Relaxed structures from a DFT study of K on Al's site in Al8SbAs7 (F-43m)

They can include metastable forms and reference structures, such as a clean host or a free molecule. Learned potentials proposed many of the starting structures, and made any amorphous part.

A periodic cell (Al31As28KSb4, charge -2), relaxed in r2SCAN:
64
Lattice="0 11.485 0 -11.485 0 0 0 0 11.485" pbc="T T T"
As -0.058 5.685 0.012
As -2.808 8.678 0.003
As -5.8 11.427 0.012
Sb -11.287 0.2 0.145
Al -4.355 1.391 1.426
Al -7.114 4.372 1.411
Al -10.095 7.131 1.426
Al -1.38 10.106 1.426
Al -1.527 4.281 1.485
Al -4.177 7.31 1.492
Al -7.205 9.96 1.485
K -9.338 2.153 1.664
As -5.814 2.824 2.86
As -8.662 5.671 2.86
As -2.942 5.744 2.876
As -5.742 8.544 2.877
As -0.028 8.593 2.857
As -2.893 11.457 2.857
As -0.269 2.94 3
As -8.547 11.22 2.997
Al -1.529 7.216 4.232
Al -4.271 9.957 4.232
Al -7.273 1.343 4.27
Al -1.509 1.424 4.335
Al -10.143 4.213 4.272
Al -4.366 4.266 4.302
Al -7.22 7.119 4.303
Al -10.061 9.978 4.334
As -8.67 2.816 5.71
As -5.791 5.695 5.746
As -8.626 8.572 5.75
As -0.042 11.444 5.736
As -2.915 2.86 5.75
Sb -0.023 5.789 5.782
As -2.9 8.586 5.75
Sb -5.698 11.464 5.781
Al -10.095 1.39 7.172
Al -4.199 1.471 7.248
Al -1.516 4.23 7.228
Al -7.232 4.254 7.176
Al -4.347 7.139 7.171
Al -10.015 7.288 7.248
Al -7.256 9.971 7.227
Al -1.458 10.028 7.191
As -5.719 2.811 8.547
As -8.675 5.767 8.547
As -0.046 2.834 8.608
As -2.888 5.729 8.615
As -5.758 8.597 8.614
As -0.031 8.621 8.642
As -8.652 11.439 8.608
As -2.866 11.454 8.642
Al -7.166 1.391 9.991
Al -4.275 4.195 9.967
Al -10.094 4.319 9.99
Al -7.291 7.212 9.967
Al -1.451 1.399 10.069
Al -1.449 7.16 10.069
Al -10.087 10.036 10.07
Al -4.326 10.036 10.068
As -8.07 3.415 10.873
Sb -5.626 5.86 11.433
As -2.913 2.824 11.48
As -8.662 8.574 11.481

A periodic cell (Al31As28KSb4), relaxed in r2SCAN with forces of up to 0.17 eV/Å left:
64
Lattice="0 11.485 0 -11.485 0 0 0 0 11.485" pbc="T T T"
As -5.715 0.016 0.01
As -8.731 2.757 0.026
As -2.715 2.832 0.048
Sb -5.724 5.637 0.011
As -11.447 5.746 0.009
As -8.463 8.548 0.031
As -2.958 8.541 0
Al -4.27 1.434 1.429
Al -7.298 4.132 1.419
Al -10.018 7.175 1.424
K -11.17 1.442 1.481
Al -1.46 4.468 1.517
Al -4.374 7.236 1.503
Al -1.507 9.867 1.46
Al -7.165 10.113 1.495
As -8.71 0.014 2.764
As -2.736 0.047 2.834
As -5.727 2.855 2.848
As -8.523 5.776 2.834
As -2.97 5.826 2.888
As -11.438 8.607 2.865
As -5.726 8.677 2.903
As -0.309 3.419 3.422
Al -7.279 1.418 4.136
Al -1.483 7.249 4.228
Al -4.145 10.015 4.22
Al -9.784 4.335 4.325
Al -4.341 4.31 4.312
Al -7.13 7.2 4.32
Al -9.972 10.08 4.279
Al -1.475 1.516 4.465
Sb -5.717 0.001 5.641
As -11.45 0.019 5.736
As -8.599 8.61 5.741
As -2.828 8.619 5.748
As -8.512 2.847 5.76
As -2.973 2.889 5.828
As -5.727 5.756 5.756
Sb -0.003 5.765 5.765
Al -1.431 10.098 7.148
Al -10.016 1.438 7.156
Al -4.375 1.505 7.245
Al -7.127 4.321 7.207
Al -4.271 7.169 7.172
Al -7.146 9.974 7.168
Al -1.488 4.231 7.25
Al -9.952 7.265 7.262
As -8.474 0.042 8.532
As -2.955 0.002 8.545
As -11.432 2.873 8.596
As -8.602 5.744 8.608
As -2.835 5.744 8.623
As -5.701 8.599 8.599
As -5.737 2.895 8.681
As -0.038 8.657 8.652
Al -1.488 1.458 9.862
Al -9.629 9.907 9.896
Al -4.152 4.211 10.025
Al -7.142 7.162 9.975
Al -7.185 1.497 10.123
Al -9.969 4.278 10.083
Al -1.435 7.148 10.094
Al -4.325 10.054 10.057
Sb -0.223 10.895 10.902

A periodic cell (Al31As28KSb4, charge +2), relaxed in r2SCAN with forces of up to 0.12 eV/Å left:
64
Lattice="0 11.485 0 -11.485 0 0 0 0 11.485" pbc="T T T"
As -5.69 0.019 0.016
As -8.755 2.729 0.046
As -11.419 5.762 0.003
As -2.765 2.973 0.145
Al -7.307 4.121 1.412
Al -10.026 7.228 1.391
Al -1.593 9.935 1.433
Al -4.278 1.456 1.452
Al -4.397 7.223 1.484
Al -7.177 10.129 1.45
Al -1.44 4.581 1.551
K -11.09 1.4 1.682
As -8.481 5.847 2.793
As -11.447 8.701 2.792
As -8.576 0.019 2.877
As -2.744 0.111 2.869
As -5.716 2.882 2.863
As -3.007 5.845 2.9
As -5.714 8.713 2.858
As -0.25 3.57 3.587
Al -1.541 7.364 4.123
Al -7.152 1.439 4.232
Al -4.163 10.049 4.217
Al -9.533 4.277 4.257
Al -4.349 4.318 4.339
Al -7.068 7.228 4.288
Al -9.962 10.087 4.268
Al -1.484 1.525 4.556
Sb -0.174 5.598 5.488
As -11.422 0.016 5.735
As -8.599 8.571 5.68
As -2.849 8.636 5.729
As -8.432 2.833 5.827
As -5.716 5.766 5.765
Sb -5.638 11.448 5.814
As -2.998 2.87 5.886
Al -9.86 7.032 7.063
Al -1.32 9.976 7.098
Al -9.999 1.427 7.16
Al -4.287 7.19 7.17
Al -7.225 9.948 7.207
Al -7.016 4.28 7.252
Al -1.555 4.266 7.267
Al -4.242 1.464 7.408
As -11.447 8.361 8.399
As -11.381 2.989 8.514
As -8.562 0.006 8.576
As -8.554 5.681 8.579
As -2.879 5.764 8.633
As -5.724 8.61 8.601
As -5.681 2.835 8.772
As -2.656 11.309 8.779
Al -9.927 9.826 9.717
Al -1.421 1.835 9.954
Al -1.403 7.127 10.046
Al -7.247 7.252 9.957
Al -7.214 1.445 10.149
Al -9.935 4.291 10.097
Al -4.209 4.295 10.08
Al -4.341 9.983 10.116
Sb -0.518 11.072 10.763
As -8.614 8.685 11.449
Sb -5.841 5.711 11.481
As -2.937 8.487 11.481

A periodic cell (Al31As28KSb4, charge -1, atomic moments summing to 0.5 μB), relaxed in r2SCAN:
64
Lattice="0 11.485 0 -11.485 0 0 0 0 11.485" pbc="T T T"
As -5.731 0.007 0.002
As -2.785 2.861 0.022
Sb -5.728 5.689 0.014
As -8.522 8.584 0.014
Al -4.285 1.428 1.422
Al -7.281 4.158 1.417
Al -10.021 7.166 1.423
Al -1.47 4.426 1.481
Al -4.323 7.248 1.499
Al -1.51 9.9 1.495
Al -7.162 10.082 1.483
K -10.862 1.49 1.574
As -5.732 2.854 2.847
As -8.558 5.741 2.842
As -8.622 11.448 2.819
As -2.792 0.029 2.855
As -2.949 5.811 2.872
As -11.435 8.607 2.874
As -5.729 8.642 2.888
As -0.427 3.393 3.386
Al -7.258 1.419 4.167
Al -1.468 7.226 4.237
Al -4.184 9.996 4.232
Al -9.906 4.303 4.296
Al -4.327 4.305 4.303
Al -7.151 7.179 4.307
Al -9.954 10.064 4.284
Al -1.483 1.49 4.428
As -11.445 0.004 5.722
Sb -5.713 0.001 5.692
As -8.551 2.847 5.728
As -5.729 5.748 5.748
As -8.59 8.596 5.744
As -2.825 8.616 5.745
As -2.958 2.878 5.816
Sb -11.442 5.788 5.786
Al -10.019 1.431 7.156
Al -1.474 4.245 7.225
Al -7.15 4.304 7.182
Al -4.274 7.171 7.17
Al -7.181 9.975 7.194
Al -1.398 10.074 7.163
Al -4.325 1.501 7.257
Al -9.943 7.25 7.259
As -8.525 0.018 8.569
As -2.913 0.001 8.567
As -11.431 2.886 8.594
As -5.741 2.883 8.647
As -8.587 5.741 8.603
As -2.835 5.746 8.618
As -11.461 8.604 8.599
As -5.705 8.605 8.605
Al -1.497 1.509 9.896
Al -9.792 9.911 9.902
Al -4.197 4.233 10.003
Al -7.179 7.194 9.981
Al -7.182 1.486 10.091
Al -9.956 4.282 10.07
Al -1.403 7.167 10.067
Al -4.309 10.059 10.059
Sb -0.262 11.042 11.033
As -8.656 2.803 11.463
As -11.446 5.736 11.479
As -2.92 8.563 11.48

A periodic cell (Al31As28KSb4, charge +1, atomic moments summing to 0.5 μB), relaxed in r2SCAN with forces of up to 0.12 eV/Å left:
64
Lattice="0 11.485 0 -11.485 0 0 0 0 11.485" pbc="T T T"
As -5.693 0.023 0.009
As -8.727 2.757 0.035
As -11.43 5.762 0.013
As -2.712 2.884 0.108
Al -4.269 1.452 1.446
Al -7.274 4.143 1.397
Al -10.01 7.21 1.405
Al -4.362 7.276 1.446
Al -7.174 10.121 1.445
Al -1.472 4.561 1.541
Al -1.497 9.93 1.497
K -11.116 1.59 1.68
As -8.68 0.004 2.776
As -8.473 5.828 2.799
As -2.732 0.102 2.875
As -5.729 2.869 2.854
As -3.019 5.863 2.887
As -11.436 8.624 2.863
As -5.709 8.71 2.854
As -0.295 3.594 3.605
Al -7.248 1.417 4.14
Al -1.547 7.322 4.182
Al -4.162 10.047 4.218
Al -9.587 4.305 4.278
Al -4.365 4.327 4.322
Al -7.077 7.232 4.291
Al -9.974 10.084 4.27
Al -1.502 1.535 4.56
Sb -0.17 5.595 5.582
As -11.435 0.023 5.738
As -8.6 8.584 5.694
Sb -5.729 11.468 5.692
As -8.462 2.822 5.797
As -5.726 5.774 5.765
As -2.845 8.651 5.755
As -3.029 2.892 5.867
Al -9.903 7.11 7.112
Al -1.387 10.066 7.15
Al -10.01 1.425 7.175
Al -7.067 4.296 7.229
Al -4.278 7.187 7.177
Al -7.193 9.956 7.187
Al -4.351 1.454 7.303
Al -1.554 4.199 7.314
As -11.465 8.466 8.46
As -8.526 0.005 8.565
As -11.425 2.887 8.596
As -8.596 5.692 8.577
As -2.854 5.763 8.642
As -5.705 8.616 8.602
As -2.859 11.471 8.601
As -5.713 2.859 8.721
Al -9.794 9.804 9.78
Al -1.452 1.526 9.939
Al -7.187 7.191 9.941
Al -7.199 1.464 10.133
Al -4.158 4.226 10.053
Al -9.968 4.272 10.09
Al -1.399 7.16 10.064
Al -4.303 10.061 10.059
Sb -0.175 11.023 11.026
Sb -5.751 5.682 11.462
As -8.515 8.592 11.463
As -2.894 8.583 11.47

A periodic cell (Al31As28KSb4, charge -2), relaxed in r2SCAN with forces of up to 0.13 eV/Å left:
64
Lattice="0 11.485 0 -11.485 0 0 0 0 11.485" pbc="T T T"
As -5.763 0.021 0.045
As -8.626 2.86 0.029
As -2.871 2.877 0.014
As -11.464 5.723 0.045
Sb -5.761 5.724 0.02
As -8.607 8.614 0.013
As -2.885 8.601 0.036
Sb -0.017 11.469 0.031
Al -4.331 1.482 1.392
Al -10.003 7.155 1.391
Al -10.007 1.479 1.525
Al -7.247 4.239 1.529
Al -1.445 4.301 1.461
Al -4.269 7.216 1.524
Al -7.185 10.041 1.46
Al -1.507 9.978 1.543
As -2.902 0.103 2.794
As -11.382 8.584 2.793
As -5.754 2.834 2.868
As -0.02 2.861 2.904
As -8.652 5.732 2.869
As -2.891 5.713 2.911
As -5.773 8.595 2.911
As -8.624 11.466 2.904
Al -1.408 7.24 4.164
Al -4.246 10.077 4.164
Al -1.452 1.413 4.347
Al -7.237 1.47 4.283
Al -10.015 4.249 4.284
Al -4.389 4.273 4.343
Al -7.213 7.096 4.343
Al -10.073 10.034 4.347
As -2.196 9.29 5.109
As -5.862 5.624 5.676
As -11.403 0.083 5.788
As -8.612 2.873 5.76
As -2.887 2.858 5.777
Sb -0.053 5.723 5.783
As -8.627 8.598 5.777
Sb -5.762 11.434 5.782
K -3.92 7.559 6.743
Al -10.008 1.477 7.203
Al -7.183 4.303 7.166
Al -1.351 10.135 7.206
Al -4.267 1.469 7.265
Al -1.514 4.218 7.34
Al -10.017 7.219 7.264
Al -7.267 9.972 7.339
As -8.644 0.031 8.647
As -11.454 2.842 8.647
As -5.761 2.862 8.64
As -8.624 5.725 8.64
As -2.814 5.659 8.732
As -0.028 8.595 8.66
As -5.824 8.67 8.729
As -2.89 11.458 8.66
Al -1.502 1.482 10.016
Al -4.23 4.244 10.012
Al -7.24 7.256 10.011
Al -10.003 9.984 10.017
Al -7.186 1.424 10.081
Al -10.061 4.3 10.081
Al -1.451 7.097 10.107
Al -4.389 10.034 10.106

A periodic cell (Al31As28KSb4), relaxed in r2SCAN with forces of up to 0.11 eV/Å left:
64
Lattice="0 11.485 0 -11.485 0 0 0 0 11.485" pbc="T T T"
As -5.758 0.084 0.066
As -2.846 2.789 0.084
As -11.401 5.725 0.065
As -8.695 8.637 0.084
Al -7.21 4.273 1.405
Al -1.422 4.312 1.441
Al -1.512 9.97 1.421
Al -7.172 10.062 1.441
Al -4.313 1.427 1.518
Al -9.986 1.498 1.45
Al -10.058 7.171 1.518
Al -4.24 7.244 1.452
As -8.625 0.01 2.846
As -11.474 2.859 2.846
As -5.749 2.923 2.834
As -8.561 5.735 2.833
As -2.875 5.752 2.839
As -5.733 8.609 2.839
As -0.045 8.616 2.847
As -2.868 11.438 2.846
Al -1.425 1.392 4.249
Al -7.244 1.529 4.193
Al -9.955 4.24 4.193
Al -10.092 10.06 4.25
Al -4.369 4.369 4.295
Al -7.115 7.114 4.295
Al -1.56 7.295 4.259
Al -4.189 9.924 4.259
Sb -5.717 0.033 5.646
As -2.892 2.838 5.634
Sb -11.45 5.767 5.647
As -8.645 8.591 5.633
As -11.478 0.007 5.714
As -8.614 2.871 5.722
As -5.71 5.774 5.746
As -2.909 8.575 5.782
Al -1.392 4.137 7.031
Al -7.346 10.091 7.029
Al -10.048 1.435 7.11
Al -7.142 4.342 7.073
Al -1.456 10.028 7.072
Al -4.248 1.498 7.192
Al -9.985 7.236 7.192
K -4.341 7.145 8.159
As -8.639 0.038 8.618
As -2.871 0.007 8.562
As -11.443 2.843 8.617
As -5.732 2.877 8.568
As -8.607 5.751 8.568
As -11.477 8.613 8.562
As -2.345 5.233 8.917
As -6.252 9.139 8.916
Al -7.151 1.46 10.028
Al -1.507 1.481 9.969
Al -4.194 4.109 10.024
Al -10.024 4.332 10.028
Al -7.376 7.29 10.024
Al -10.003 9.977 9.969
Al -1.282 7.138 10.081
Al -4.346 10.203 10.081
As -8.604 2.879 11.438
Sb -5.703 5.781 11.368
As -2.892 8.592 11.358
Sb 0 -0.001 11.451

A periodic cell (Al31As28KSb4, atomic moments summing to 1.1 μB), relaxed in r2SCAN:
64
Lattice="0 11.485 0 -11.485 0 0 0 0 11.485" pbc="T T T"
As -5.746 0.059 0.018
As -11.425 5.738 0.018
As -2.836 2.8 0.07
As -8.684 8.649 0.071
Al -7.208 4.275 1.44
Al -1.408 4.319 1.425
Al -7.164 10.076 1.426
Al -4.295 1.399 1.473
Al -9.972 1.512 1.463
Al -10.085 7.189 1.473
Al -4.23 7.253 1.464
Al -1.482 10.002 1.479
As -5.735 2.867 2.814
As -8.616 5.748 2.813
As -2.842 5.765 2.837
As -5.719 8.64 2.836
As -8.611 0.014 2.851
As -11.47 2.874 2.851
As -0.013 8.626 2.874
As -2.858 11.47 2.874
Al -7.227 1.508 4.218
Al -9.975 4.256 4.218
Al -4.281 4.297 4.223
Al -7.187 7.202 4.223
Al -1.415 1.424 4.279
Al -1.533 7.305 4.275
Al -4.18 9.95 4.274
Al -10.061 10.069 4.28
As -5.963 5.52 5.444
Sb -5.71 0.023 5.689
As -8.658 2.825 5.716
As -2.854 2.882 5.692
Sb -11.461 5.773 5.689
As -8.601 8.629 5.691
As -0.004 11.48 5.715
As -2.913 8.572 5.781
Al -10.078 1.405 7.139
Al -7.221 4.262 7.103
Al -1.461 10.023 7.082
Al -4.235 1.51 7.201
Al -1.38 4.184 7.153
Al -9.973 7.248 7.201
Al -7.301 10.104 7.153
K -4.641 6.847 7.723
As -2.843 0.024 8.568
As -8.642 0.064 8.606
As -11.42 2.842 8.605
As -5.722 2.9 8.577
As -8.584 5.762 8.577
As -11.46 8.639 8.569
As -2.435 5.377 8.947
As -6.109 9.052 8.95
Al -7.155 1.464 10.023
Al -1.472 1.496 9.974
Al -10.02 4.328 10.023
Al -9.988 10.011 9.973
Al -4.202 4.147 10.062
Al -1.318 7.218 10.084
Al -7.338 7.283 10.063
Al -4.265 10.166 10.084
As -8.591 2.893 11.449
Sb -5.708 5.777 11.417
As -2.854 8.63 11.435
Sb -11.473 0.01 11.476

A periodic cell (Al31As28KSb4, charge +2, atomic moments summing to 1 μB), relaxed in r2SCAN with forces of up to 0.12 eV/Å left:
64
Lattice="0 11.485 0 -11.485 0 0 0 0 11.485" pbc="T T T"
As -8.618 2.85 0.024
Sb -0.005 11.481 0.005
As -11.315 5.75 0.102
Sb -5.883 5.776 0.099
Al -4.365 1.569 1.314
Al -7.176 10.086 1.407
Al -10.005 1.494 1.506
Al -1.336 4.396 1.488
Al -9.956 7.23 1.483
Al -4.272 7.234 1.505
Al -1.519 10.001 1.464
Al -7.34 4.249 1.582
As -2.865 0.18 2.704
As -5.782 8.624 2.841
As -11.456 8.659 2.828
As -8.611 0.007 2.854
As -5.735 2.916 2.86
As -0.01 2.884 2.886
As -2.885 5.738 2.864
As -8.664 5.77 2.972
Al -4.333 10.186 4.031
Al -7.231 1.501 4.22
Al -1.444 7.226 4.153
Al -1.456 1.474 4.302
Al -10.08 4.28 4.317
Al -4.33 4.345 4.347
Al -10.046 10.071 4.295
Al -7.176 7.189 4.357
As -2.541 9.102 5.259
As -11.443 0.066 5.692
As -8.614 2.891 5.691
As -5.784 5.746 5.734
As -8.678 8.6 5.737
Sb -5.788 11.459 5.732
As -2.911 2.86 5.764
Sb -0.157 5.736 5.861
Al -9.943 1.397 7.111
Al -7.221 4.347 7.112
Al -4.287 1.455 7.212
Al -10.034 7.222 7.248
Al -7.273 9.941 7.223
Al -1.362 10.168 7.156
Al -1.443 4.009 7.351
K -3.431 7.083 7.361
As -5.911 2.76 8.526
As -11.297 2.763 8.611
As -8.637 5.736 8.602
As -0.123 8.543 8.615
As -8.662 11.411 8.602
As -2.881 11.483 8.593
As -5.835 8.663 8.673
As -2.569 4.995 9.376
Al -1.399 1.442 9.895
Al -7.276 1.365 10.046
Al -4.709 4.18 10
Al -7.289 7.252 9.976
Al -10.068 9.946 9.972
Al -4.32 10.048 10.033
Al -9.998 4.295 10.073
Al -1.351 7.105 10.281
As -2.635 3.087 11.268
As -5.743 0.036 11.44
As -2.908 8.592 11.484
As -8.624 8.664 11.478

A periodic cell (Al31As28KSb4, charge -1, atomic moments summing to 0.5 μB), relaxed in r2SCAN with forces of up to 0.13 eV/Å left:
64
Lattice="0 11.485 0 -11.485 0 0 0 0 11.485" pbc="T T T"
As -5.749 0.078 0.054
As -2.858 2.787 0.077
As -11.406 5.734 0.053
As -8.697 8.626 0.077
Al -7.214 4.269 1.413
Al -1.428 4.313 1.423
Al -1.501 9.982 1.436
Al -7.171 10.056 1.423
Al -4.313 1.422 1.506
Al -9.985 1.498 1.45
Al -10.062 7.171 1.506
Al -4.242 7.242 1.451
As -8.618 0.006 2.843
As -11.477 2.866 2.843
As -5.749 2.906 2.833
As -8.578 5.735 2.832
As -2.871 5.751 2.839
As -5.733 8.613 2.839
As -0.032 8.618 2.853
As -2.866 11.452 2.852
Al -7.238 1.517 4.206
Al -9.967 4.246 4.206
Al -1.427 1.407 4.262
Al -4.364 4.352 4.285
Al -7.132 7.119 4.285
Al -1.546 7.294 4.254
Al -4.19 9.938 4.254
Al -10.077 10.057 4.262
As -11.475 0.009 5.709
Sb -5.722 0.014 5.669
As -8.624 2.86 5.717
As -2.88 2.863 5.657
As -5.746 5.738 5.696
Sb -11.47 5.762 5.668
As -8.621 8.604 5.656
As -2.887 8.597 5.755
Al -10.055 1.429 7.127
Al -1.401 4.158 7.109
Al -7.154 4.33 7.072
Al -1.449 10.035 7.075
Al -7.327 10.083 7.109
Al -4.245 1.5 7.191
Al -9.984 7.239 7.191
K -4.376 7.109 8.011
As -2.866 0.008 8.568
As -8.653 0.05 8.581
As -11.433 2.831 8.581
As -5.731 2.881 8.571
As -8.603 5.753 8.572
As -11.476 8.617 8.568
As -2.379 5.284 8.951
As -6.201 9.105 8.952
Al -7.162 1.442 10.011
Al -1.494 1.497 9.961
Al -4.194 4.13 10.033
Al -10.042 4.321 10.011
Al -7.354 7.29 10.033
Al -9.988 9.99 9.961
Al -1.304 7.149 10.084
Al -4.335 10.18 10.084
Sb -11.483 0.001 11.447
As -8.605 2.879 11.431
Sb -5.711 5.772 11.381
As -2.878 8.606 11.388

A periodic cell (Al31As28KSb4, charge +1, atomic moments summing to 0.5 μB), relaxed in r2SCAN with forces of up to 0.11 eV/Å left:
64
Lattice="0 11.485 0 -11.485 0 0 0 0 11.485" pbc="T T T"
As -8.624 2.857 0.018
Sb -0.018 11.479 0.005
As -11.316 5.754 0.095
Sb -5.9 5.789 0.084
Al -4.379 1.554 1.33
Al -7.186 10.09 1.401
Al -10.015 1.494 1.5
Al -1.339 4.395 1.48
Al -9.96 7.232 1.485
Al -4.278 7.231 1.499
Al -1.528 9.994 1.466
Al -7.339 4.252 1.578
As -2.871 0.162 2.721
As -5.738 2.904 2.848
As -5.799 8.617 2.839
As -11.463 8.658 2.842
As -8.618 0.009 2.856
As -0.013 2.884 2.886
As -2.897 5.724 2.858
As -8.663 5.776 2.97
Al -4.359 10.173 4.046
Al -7.238 1.504 4.221
Al -1.459 7.216 4.155
Al -1.461 1.473 4.308
Al -10.077 4.278 4.313
Al -4.386 4.344 4.338
Al -10.031 10.059 4.311
Al -7.146 7.141 4.38
As -2.557 9.09 5.264
As -11.446 0.059 5.694
As -8.614 2.897 5.699
As -8.64 8.598 5.749
Sb -5.811 11.452 5.747
As -2.925 2.864 5.754
As -5.692 5.784 5.759
Sb -0.15 5.737 5.863
Al -9.947 1.399 7.114
Al -7.184 4.384 7.06
Al -4.29 1.453 7.209
Al -10.015 7.225 7.248
Al -1.376 10.167 7.162
Al -1.454 4.008 7.346
Al -7.235 9.908 7.294
K -3.407 7.063 7.378
As -5.916 2.774 8.515
As -11.303 2.771 8.61
As -8.596 5.756 8.6
As -0.116 8.543 8.615
As -5.727 8.603 8.619
As -8.657 11.417 8.592
As -2.905 11.473 8.605
As -2.569 4.993 9.382
Al -1.408 1.438 9.886
Al -7.251 7.326 9.948
Al -7.277 1.373 10.041
Al -4.715 4.189 9.995
Al -10.068 9.959 9.975
Al -4.402 10.04 10.03
Al -9.982 4.315 10.053
Al -1.359 7.115 10.286
As -2.641 3.082 11.263
As -5.747 0.056 11.451
As -2.926 8.604 11.478
As -8.633 8.657 11.479

A periodic cell (Al31As28KSb4, charge +1, atomic moments summing to 1.6 μB), relaxed in r2SCAN:
64
Lattice="0 11.485 0 -11.485 0 0 0 0 11.485" pbc="T T T"
As -5.757 0.007 0.016
Sb 0.001 0.003 0.006
As -8.619 2.866 0.007
Sb -5.776 5.746 0.01
As -8.629 8.622 -0.001
As -2.892 8.614 0
As -2.862 2.816 0.061
As -11.439 5.718 0.058
Al -4.331 1.422 1.444
Al -10.004 7.17 1.423
Al -7.196 10.054 1.421
Al -9.998 1.5 1.502
Al -7.254 4.242 1.51
Al -1.442 4.305 1.451
Al -4.269 7.231 1.489
Al -1.498 9.995 1.477
As -2.858 0.034 2.843
As -11.404 8.648 2.791
As -8.609 0.01 2.864
As -5.75 2.859 2.867
As -0.016 2.876 2.879
As -8.644 5.73 2.879
As -2.887 5.746 2.869
As -5.788 8.598 2.856
Al -1.4 7.247 4.109
Al -4.355 10.082 4.147
Al -1.439 1.449 4.315
Al -7.255 1.509 4.256
Al -10.034 4.261 4.271
Al -4.329 4.3 4.303
Al -7.228 7.174 4.305
Al -10.041 10.073 4.298
As -2.459 9.103 5.275
As -5.914 5.612 5.615
As -11.421 0.073 5.72
As -8.638 2.884 5.742
As -2.894 2.865 5.745
As -8.649 8.619 5.737
Sb -5.784 0.001 5.759
Sb -0.064 5.768 5.765
K -3.755 7.19 7.099
Al -10.007 1.441 7.178
Al -4.27 1.485 7.237
Al -1.437 4.142 7.244
Al -7.215 4.298 7.186
Al -10.009 7.237 7.237
Al -7.289 9.996 7.246
Al -1.337 10.185 7.188
As -8.641 0.007 8.635
As -2.885 -0.001 8.614
As -11.43 2.815 8.644
As -5.78 2.846 8.614
As -8.644 5.737 8.615
As -0.039 8.608 8.61
As -5.881 8.725 8.723
As -2.536 5.335 9.046
Al -1.499 1.48 10.001
Al -7.27 7.234 9.993
Al -10.013 9.985 9.995
Al -7.196 1.418 10.069
Al -4.332 4.131 10.101
Al -10.046 4.302 10.068
Al -4.334 10.063 10.067
Al -1.367 7.183 10.163

A periodic cell (Al31As28KSb4, charge +1, atomic moments summing to 1.6 μB), relaxed in r2SCAN:
64
Lattice="0 11.485 0 -11.485 0 0 0 0 11.485" pbc="T T T"
Sb -11.481 0.012 0.004
As -5.741 0.063 0.047
As -11.423 5.731 0.026
As -2.835 2.808 0.077
As -8.703 8.648 0.11
Al -1.397 4.316 1.431
Al -7.161 10.075 1.443
Al -4.293 1.41 1.487
Al -9.957 1.507 1.483
Al -7.205 4.26 1.455
Al -10.1 7.181 1.497
Al -4.204 7.252 1.48
Al -1.475 9.994 1.492
As -5.73 2.867 2.836
As -8.613 5.741 2.824
As -8.61 0.005 2.872
As -11.473 2.87 2.866
As -2.84 5.755 2.85
As -5.723 8.635 2.855
As -0.016 8.626 2.901
As -2.853 11.472 2.88
Al -7.214 1.494 4.225
Al -9.948 4.24 4.223
Al -4.264 4.28 4.241
Al -7.177 7.181 4.241
Al -1.396 1.401 4.295
Al -1.528 7.299 4.286
Al -4.134 9.928 4.269
Al -10.048 10.058 4.303
As -5.947 5.498 5.457
Sb -5.702 0.007 5.719
As -8.651 2.814 5.739
As -2.838 2.859 5.694
Sb -11.461 5.767 5.708
As -8.585 8.613 5.71
As -11.481 11.462 5.736
As -2.928 8.549 5.827
Al -7.202 4.244 7.121
Al -1.439 10.003 7.105
Al -10.092 1.409 7.159
Al -4.195 1.502 7.223
Al -1.392 4.18 7.165
Al -9.946 7.235 7.221
Al -7.316 10.103 7.177
K -4.787 6.928 7.761
As -2.834 0.004 8.589
As -8.654 0.073 8.624
As -11.428 2.855 8.619
As -5.717 2.881 8.598
As -8.568 5.75 8.596
As -11.454 8.622 8.591
As -2.497 5.443 8.871
As -6.176 9.119 9.055
Al -7.153 1.455 10.046
Al -1.466 1.5 9.981
Al -4.167 4.16 10.05
Al -10.015 4.322 10.039
Al -9.978 10.006 9.99
Al -1.322 7.191 10.088
Al -7.359 7.274 10.114
Al -4.253 10.174 10.125
Sb -5.707 5.77 11.438
As -2.843 8.621 11.446
As -8.592 2.884 11.463

A periodic cell (Al31As28KSb4, charge +1, atomic moments summing to 1.6 μB), relaxed in r2SCAN:
64
Lattice="0 11.485 0 -11.485 0 0 0 0 11.485" pbc="T T T"
Sb -0.004 0.011 0.004
As -5.744 0.056 0.046
As -11.445 5.74 0.024
As -2.851 2.826 0.066
As -8.703 8.649 0.104
Al -1.408 4.319 1.432
Al -7.167 10.078 1.445
Al -4.296 1.411 1.472
Al -9.964 1.511 1.491
Al -7.213 4.264 1.463
Al -10.113 7.182 1.483
Al -4.204 7.266 1.49
Al -1.474 10.004 1.515
As -5.741 2.852 2.829
As -8.635 5.74 2.819
As -8.618 0 2.876
As -2.858 0.006 2.884
As -0.002 2.871 2.868
As -2.844 5.76 2.861
As -5.727 8.64 2.864
As -0.011 8.625 2.905
Al -7.226 1.496 4.238
Al -9.969 4.247 4.236
Al -4.251 4.253 4.225
Al -7.214 7.202 4.224
Al -1.407 1.414 4.31
Al -1.525 7.311 4.303
Al -4.136 9.952 4.286
Al -10.056 10.061 4.316
As -6.087 5.365 5.336
Sb -5.714 0.013 5.723
As -8.69 2.792 5.737
As -2.836 2.879 5.724
Sb -11.472 5.765 5.717
As -8.586 8.623 5.731
As -0.016 11.457 5.745
As -2.933 8.554 5.818
Al -7.259 4.207 7.145
Al -1.459 10.001 7.116
Al -10.113 1.395 7.173
Al -4.201 1.513 7.236
Al -1.413 4.219 7.217
Al -9.958 7.245 7.234
Al -7.299 10.105 7.205
K -4.924 6.879 7.542
As -2.84 0.008 8.6
As -8.651 0.072 8.634
As -11.437 2.859 8.625
As -5.726 2.893 8.605
As -8.58 5.752 8.608
As -11.469 8.626 8.601
As -2.603 5.559 8.796
As -6.117 9.075 9.029
Al -1.473 1.514 9.993
Al -4.152 4.206 10.032
Al -9.981 10.007 9.994
Al -7.154 1.458 10.058
Al -10.032 4.325 10.053
Al -1.356 7.183 10.081
Al -7.342 7.286 10.113
Al -4.25 10.165 10.134
Sb -5.715 5.767 11.448
As -8.599 2.888 11.47
As -2.835 8.631 11.467
